crystal	space group	case	method	remark	result
chlorinated α-Al2O3(0001), with 5.1 terminal Cl and 5.1 bridging OH per nm²	-	reaction O-H* + WF6 → O-WF5* + HF (first ligand exchange), 1.37 nm² cell	transition-state theory on r2SCAN+rVV10	this method missed its lab check on barriers; a higher saddle may lie on the way; a lower path may exist; other bonds change too	log10(r/s⁻¹) per free site from the gas at 1 Torr and 100 °C -32.4; log10(r/s⁻¹) per free site from the gas at 1 Torr and 200 °C -25.4; log10(r/s⁻¹) per free site from the gas at 1 Torr and 300 °C -20.8; log10(r/s⁻¹) per free site from the gas at 1 Torr and 400 °C -17.5
adsorbate-free Cu(110)	-	band of the rock of CH3 bonded to N (mixed with the antisymmetric N-C stretch of CH3 bonded to N; the 4th highest in wavenumber of 4 such; one mode per cell) at the reacting site after the step SiMe3(NMe2) → SiMe3* + NMe2*, 1.1 nm² cell	r2SCAN+rVV10	the product may have lower forms	contribution of the assigned motion to the band 47 %
elementary step CH₃CH₂I* → CH₂CH₂I* + H* on O-covered Mo(110) with 10.7 preadsorbed O atoms per nm²	-	1.12 nm² cell	harmonic transition-state theory on RPBE//rev-vdW-DF2	the layer rearranges into a higher form than its reference, and a lower one may exist; the layer rearranges into a lower form than its reference; the layer has a lower arrangement that the search missed; the barrier may be too high, as the path starts above the reactants' lowest state; further bonds break past the saddle	log10 of the reverse rate constant in s⁻¹ at 300 °C, per site at unit coverages 6.4
thermal ALD of Rh on Rh(100) from [RhCl(PF3)2]2, then H2	-	doses: 10 Pa for 2 s then 100 Pa for 10 s, with 5 s purges	a mean-field microkinetic model on r2SCAN+rVV10//rev-vdW-DF2 (worse than guessing on published processes)	this model missed its lab check; self-limited growth	net areal density of Rh atoms added per cycle at 100 °C 10 atoms/nm²; net areal density of Rh atoms added per cycle at 200 °C 3.2 atoms/nm²; net areal density of Rh atoms added per cycle at 400 °C 1.0 atoms/nm²
H₂ on the (0001) surface of ruthenium precovered with 11.8 fluorine atoms per nm²	-	1.02 nm² cell	RPBE//rev-vdW-DF2	a rough estimate, and no saddle	molecular penetration barrier of the covering layer, gas-phase reference 0.53 eV
hydroxyl-covered monoclinic HfO₂(1̄11) with OH densities of 2.3 nm⁻² (terminal) and 2.3 nm⁻² (bridging)	-	Si atom (in C5H12CuSi; bonded to 4 C) of the adsorbed product of the step O-H* + Cu(hfac)(vtms) → O-Cu(vtms)* + Hhfac (vtms = vinyltrimethylsilane), coverage 0.76 per nm²	PBEsol ΔSCF on r2SCAN+rVV10 geometries	its lab check passed, but had no case like this; the product may have lower forms	Si 2p3/2 BE (vs. E_vac of the adsorbate-free surface, one-point calibration to experiment) 105.35 eV
F-covered monoclinic ZrO₂(1̄11), 18.0 F atoms/nm²	-	reaction Zr(N2H4)2* + 4 F* → Zr vacancy + ZrF4(N2H4)2(g) at a top Zr atom (originally bonded to 6 F; already out on the surface, 6.4 Å from its lattice site), in a rebuilt form of the surface, 1.33 nm² cell	RPBE//r2SCAN+rVV10	not checked against measurements; includes a rearrangement of the surface; the surface has many rebuilt forms, and lower ones may exist; the surface is metastable, as it has a lower form	energy required for desorption of the etch product 0.30 eV
elementary step Rh(CH₂CHCH₂)(CH₂CHCH)* → Rh(CH₂CHCH₂)* + CH₂CHCH* over the Al/Rh termination of RhAl(110) after deposition of 11.9 Al atoms per nm²	-	1.01 nm² cell	harmonic transition-state theory on rev-vdW-DF2	this method missed its lab check on clean surfaces' barriers; DFT didn't follow the whole path	log10 k_fwd (s⁻¹) at 200 °C 10.2; log10 k_fwd (s⁻¹) at 300 °C 10.7; log10 k_fwd (s⁻¹) at 400 °C 11.0; log10 of the reverse rate constant in s⁻¹ at 300 °C, per site at unit coverages -1.7
α-quartz silicon dioxide	P3₂21, No. 154	aluminum substitutional on silicon neighboring an arsenic substitutional on silicon, in its lowest form at each charge	DD-r2SCAN	the pair may not be bound; not checked against measurements	transition level (0/2−) above E_v 7.41 eV; pressure coefficient of the (0/-2) charge transition level with respect to the valence band edge 69 meV/GPa; pressure coefficient of the (0/-2) transition level relative to the conduction band, as depth below the CBM 60 meV/GPa
w-aluminum nitride	-	titanium substitutional on aluminum neighboring interstitial hydrogen, net spin 0 μB at charge +2 and 1 μB at charge +1, in a metastable form at charge +2	HISS	one charge is never the lowest (negative U); the pair isn't bound at some charges; such barriers missed their lab check, and real ones can be far lower	Marcus barrier for electron capture in charge state +2 2.18 eV; height of the crossing point above the initial-state minimum in the configuration coordinate diagram, hole capture at q = +1 0.75 eV; hole capture barrier from Marcus theory (initial charge state +1) 0.64 eV
amorphous InZnO_x (In/Zn = 1/1)	-	O atom (bonded to 2 In and 2 Zn; 3.56 Å from the defect) (the higher in shift of 2 such) at an O vacancy (charge +2; the missing O was bonded to 1 In and 2 Zn; nearest metals Zn at 2.0 Å, Zn at 2.1 Å, In at 2.2 Å, Zn at 3.4 Å and Zn at 3.6 Å)	r2SCAN	not checked against measurements; a learned potential made the glass; without the cell's charged background, about 0.2 eV higher per unit of positive charge; with the core hole its sign may differ	initial-state chemical shift of the O 1s binding energy from its mean in the defect-free film 0.31 eV; initial-state contribution to the O 1s binding energy shift, referenced to the same atom with no defect present -0.09 eV
Ge(111) capped by a monolayer of H, one on each topmost Ge	-	etch step (*Ge)GeH3 + H(g) → *Ge• + GeH4(g) (H• breaking the last Ge-Ge back bond), 1.25 nm² cell	rev-vdW-DF2//r2SCAN+rVV10	r2SCAN+rVV10 missed its lab check on barriers; no saddle was found; semilocal DFT tends to lower or remove radicals' barriers	E_a,overall (largest rise from any state to a later one, incl. desorption) 0.17 eV
single V atom adsorbed on W(110)	-	-	transition-state theory on PBEsol with r2SCAN+rVV10's prefactor	the same calculation in r2SCAN+rVV10 missed its lab check on barriers; functionals disagree on its spin	rate constant k_hop(25 °C) per path, easiest direction 300 s⁻¹; rate constant k_hop(100 °C) per path, easiest direction 32000 s⁻¹; rate constant k_hop(250 °C) per path, easiest direction 6.5e+06 s⁻¹; rate constant k_hop(400 °C) per path, easiest direction 1.2e+08 s⁻¹
4H-SiC	P63mc	vanadium (V, which isn't a vacancy) on Si's site next to interstitial C, 4H polytype, charge +2, Cs symmetry, local vibrational mode: the 3rd highest of 3 found about its light atoms, mostly of atoms other than the defect's C, in a phonon gap	r2SCAN	further local modes may be missing	modal kinetic energy fraction (one C at 1.47 Å from the defect C) 0.22; modal kinetic energy fraction (one C at 1.44 Å from the defect C) 0.12; squared amplitude of the normalized mass-weighted eigenvector on a nearby Si atom (larger value of 2 such atoms) 0.07; normalised kinetic energy distribution (KED) weight of the Si atom contributing less to the mode out of 2 nearby 0.06; kinetic energy distribution (KED) fraction for the C atom in the defect 0.06
the gas-phase dissociative ionization e⁻ + SbCl3(NMe3) → SbCl2(NMe3)⁺ + Cl + 2 e⁻	-	-	CCSD(T)//ωB97X-D3(BJ)	not checked against measurements	thermochemical onset at 0 K 9.44 eV
monoclinic zirconium oxide	-	carbon substitutional on oxygen neighboring a nitrogen substitutional on oxygen, charge +2, at a 3-fold site of O, C1 symmetry	PBEsol at r2SCAN's lattice	-	bond length r(C–N) in the defect centre 1.237 Å
excess boron atom in a-Ru₅₀Ta₅₀	-	mean over cells, no tunneling	r2SCAN + harmonic transition-state theory	not checked against measurements; one hop may have a higher saddle; an unconverged hop may be higher; a learned potential made the glass; may be off by several orders of magnitude	decadic logarithm of the 25 °C diffusion constant in m²/s -40.5; decadic logarithm of the 100 °C diffusion constant in m²/s -33.7; decadic logarithm of the 400 °C diffusion constant in m²/s -21.6
cubic tantalum metal	Im3̄m, No. 229	Br randomly substituted for Ta, 3.0 per 100 lattice sites, atoms at rest, averaged over directions	PBEsol + Kubo-Greenwood	-	residual resistivity ρ_0 21.7 μΩ-cm; specific residual resistivity of the defects ρ_0/c 7.2 μΩ cm per % of sites
silicon monovacancy near the interface of Si₃N₄ with the (111) face of silicon	-	4.6 Å into the Si from interface 1, at a site bonded to 4 Si	r2SCAN	one site in one model; shallow levels aren't counted; a nearby site is lower; a lower state of another sort isn't counted	most stable defect charge state with the Fermi energy at the top of the silicon valence band 0.00 e; q(E_F = E_C), Si -1 e
aqueous [Sc(C10H12N2O8)(H2O)]⁻	-	pentagonal bipyramidal, singlet, ligand bound by 2 amine N and 4 carboxyl O; ligand, in any protonation state: ethylenediaminetetraacetate	B3LYP-D4/C-PCM with 12 explicit outer waters	a structure keeps a stray imaginary mode	average Sc–O bond distance for coordinated carboxy groups 2.119 Å; ⟨r(Sc–N_amine)⟩ 2.431 Å; average Sc–OH₂ bond length 2.148 Å; number of hydrogen bonds donated to outer-sphere water molecules 2; count of accepted hydrogen bonds from outer-sphere water 7
RhSi	Pnma	P migration by the interstitial mechanism, at rest P takes a site of Si and pushes that atom out	PBEsol on rescaled r2SCAN geometries	not checked against measurements; the lowest interstitial has a host atom off its site, which may take a high barrier to reach; in the undisturbed crystal it would dissolve less, bind to vacancies more strongly and perhaps move faster; one hop wasn't confirmed by a DFT saddle, so a barrier may be higher; reaching this path from the most stable site may cost more	classical energy barrier to three-dimensional migration (no ZPE) 1.22 eV; migration energy E_m for three-dimensional diffusion including r2SCAN ZPE 1.22 eV
TiN(111), with a full layer of NH in the places of the next N	-	F atom (bonded to Ti of the surface; accepting an H bond from N; one of 2 alike) of reacted SF6 (split into F4S (with no bond to the surface) and 2 × F (on Ti)), coverage 1.08 per nm²	r2SCAN+rVV10	an idealized termination; other products may be lower	adsorbate–substrate bond distance d(F–Ti) 1.94 Å; H···acceptor distance of the hydrogen bond accepted from N 2.14 Å; height along the surface normal, measured from the adsorbate-free slab's topmost heavy atom 2.2 Å
first transition state for Si–O bond cleavage in SiF₃-OSiH₃ (SiO₂ cluster model) by HF in water	-	1 further explicit water, etchant at 1 mol/L, associative path; at this point: Si-F forms and H transfer	ωB97M-V/SMD//B3LYP-D4	-	Si(central)–O(leaving) Wiberg index 0.76; IAO net charge q(Si) of the central atom 2.08 e; IAO-derived partial atomic charge on the O being displaced -1.02 e; Si-F Wiberg bond order (forming bond) 0.23
non-crystalline In–Ga–Zn oxide with [In]:[Ga]:[Zn] = 1:3:6	-	O atom (of a hydroxyl; neighbours Zn at 2.01 Å (which has 4 O), Zn at 2.01 Å (4 O), Ga at 2.03 Å (5 O); H at 0.997 Å; 1.0 Å from the defect) at interstitial H (charge +1; as a hydroxyl; nearest metals Zn at 2.3 Å, Zn at 2.4 Å, Ga at 2.5 Å, Zn at 2.6 Å and Ga at 2.7 Å)	r2SCAN ΔSCF	a learned potential made the glass; without the cell's charged background, about 0.2 eV higher per unit of positive charge	O 1s core-level shift (CLS) from the mean O binding energy in the pristine film 1.02 eV